Calculated properties

[r2SCAN+rVV10] LiCd2GaSe4 (I-4, No. 82): effective mass of electrons in the (001) plane = 0.17 m₀, electron effective mass along the c axis = 0.18 m₀
[DFT (r2SCAN)] CeZr2GeO8 (I-42m, No. 121): effective hole mass parallel to the ab plane = 3.5 m₀, m*_h,∥c = 0.99 m₀
[DFT (r2SCAN)] Ca2YMgS4 (P2/m, No. 10): elastic constant C11 = 130 GPa, elastic constant C12 = 39.8 GPa, elastic constant C13 = 47.2 GPa, elastic constant C22 = 136 GPa, elastic constant C23 = 48.5 GPa, elastic constant C33 = 127 GPa
[DFT (r2SCAN)] Pt2CdSi (Pmmn): interband ε_2 at 0.5 eV = 12, interband ε_2 at 0.75 eV = 33, interband ε_2 at 1 eV = 27, interband ε_2 at 1.25 eV = 22, interband ε_2 at 1.5 eV = 15, interband ε_2 at 2 eV = 14
[DFT (r2SCAN)] CoIr2 (P-3m1): max. atomic-sphere spin moment m_s = 2.00 μ_B
[r2SCAN+rVV10] Ag2CdSnS4 (Pm, No. 6): Sn 5p electron count per atom (filled states) = 1.9, S 3p electron count per atom (filled states) = 4.9, E_F-referenced center of mass of the occupied S 3p partial DOS = -3.23 eV
[r2SCAN + SOC] Sc2MnPdC (P4/mmm, No. 123): MAE density = -0.35 MJ/m³, magnetic anisotropy energy (MAE) = -0.17 meV per magnetic atom
[DFT (r2SCAN)] La2CuZn2 (C2/m, No. 12): rigidity modulus = 16.9 GPa, Young's modulus of elasticity = 45.7 GPa, transverse contraction ratio = 0.35, theoretical density = 6.77 g cm⁻³, bulk modulus (K) = 51.6 GPa, elastic anisotropy index Aᵁ = 0.99
[DFT (r2SCAN)] CsHgIrF6 (P312): nearest-neighbour Ir–F distance = 1.99 Å, nearest-neighbour Hg–F distance = 2.36 Å, nearest-neighbour Cs–F distance = 2.98 Å
[r2SCAN+U] CuSbBO5 (C2/c, No. 15): hull distance = 95 meV/atom, theoretical density = 5.51 g cm⁻³, E_form (SOC) = -1.677 eV per atom
[DFT (r2SCAN)] MgZrAg (P4/nmm, No. 129): elastic constant C11 = 122 GPa, elastic constant C12 = 47.7 GPa, elastic constant C13 = 58.6 GPa, elastic constant C33 = 93.7 GPa, elastic constant C44 = 63.1 GPa, elastic constant C66 = 45.4 GPa
[DFT (r2SCAN)] CaPt2B2C (I4/mmm): elastic constant C11 = 265 GPa, elastic constant C12 = 161 GPa, elastic constant C13 = 138 GPa, elastic constant C33 = 311 GPa, elastic constant C44 = 58.8 GPa, elastic constant C66 = 150 GPa